Computed values

tetragonal SrAgSF (P4/nmm), (111) facet by r2SCAN -> E_surf 0.68 J m-2
orthorhombic HfZr2 (Cmcm), (310) facet by r2SCAN -> E_surf 1.90 J m-2
antiperovskite Sc3InN, (100) facet by PBE -> E_surf 1.36 J m-2
monoclinic PdPtIn (C2/m), (001) facet by r2SCAN -> E_surf 1.28 J m-2
cubic Sr2PdAu (Fm-3m), (111) facet by r2SCAN -> E_surf 0.64 J m-2
monoclinic YWN3 (Cc), (001) facet by r2SCAN -> E_surf 1.48 J m-2
SrCeN2 (R-3m), (10-14) surface by r2SCAN+rVV10 -> E_surf 0.87 J m-2
YRu2Si2 (I4/mmm), (001) surface by PBE -> E_surf 1.53 J m-2
β-lead(IV) oxide (P42/mnm), (101) facet by r2SCAN+rVV10 -> E_surf 1.19 J m-2
SrMg2Pd (Cmcm), (010) surface by r2SCAN+rVV10 -> E_surf 0.71 J m-2
cubic LaAuPb (F-43m), (100) facet, different surface termination by r2SCAN -> E_surf 1.01 J m-2
tetragonal CaIr2Si2 (I4/mmm), (001) facet, different surface termination by r2SCAN -> E_surf 1.36 J m-2
Heusler Ru2TiSn (Fm-3m), (110) facet by r2SCAN+rVV10 -> E_surf 2.54 J m-2
trigonal CeZrOs4 (P-3m1), (0001) facet by PBE -> E_surf 1.94 J m-2
hexagonal Cs2Pt3AgTl4 (P6/mmm), (0001) facet by r2SCAN -> E_surf 0.02 J m-2
cubic YPt (Pm-3m), (110) facet by PBE -> E_surf 1.00 J m-2
orthorhombic TaO(AsO4) (P212121), (101) facet by r2SCAN -> E_surf 1.24 J m-2
BaSrPt4 (F-43m), (111) surface, another cut by PBE -> E_surf 0.94 J m-2
orthorhombic ThRhC2 (Amm2), (102) facet by r2SCAN -> E_surf 1.48 J m-2
Cs2KPd2 (R-3), (0001) surface by r2SCAN (remark: may be polar) -> E_surf 0.17 J m-2
cubic PtCu (Pm-3m), (110) facet by r2SCAN -> E_surf 1.78 J m-2
orthorhombic Sr2InN (Cmcm), (130) facet by r2SCAN+rVV10 -> E_surf 0.71 J m-2
orthorhombic ErPt (Cmcm), (010) facet by r2SCAN -> E_surf 1.19 J m-2
tetragonal KNi5TlS2 (P4/mmm), (001) facet, alternative termination, non-spin-polarized by PBE -> E_surf 0.58 J m-2
cubic Ca2PdAu (Fm-3m), (331) facet by r2SCAN -> E_surf 0.79 J m-2
tetragonal LaNi2P2 (I4/mmm), (112) facet, spin polarisation off by PBE -> E_surf 1.05 J m-2
trigonal CuScS2 (P3m1), (10-11) facet by r2SCAN+rVV10 (remark: may be polar) -> E_surf 0.75 J m-2
BaSi2 (P4332), (100) surface by PBE -> E_surf 0.70 J m-2
BaRh3B2 (P6/mmm), (10-10) surface by PBE -> E_surf 1.10 J m-2
CsCaAl6Ge2 (P4/mmm), (001) surface by PBE -> E_surf 0.18 J m-2
Ba2Nb4O7 (I4/mmm), (001) surface by r2SCAN+rVV10 -> E_surf 0.77 J m-2
Sc2Au (Pnma), (100) surface by r2SCAN -> E_surf 1.47 J m-2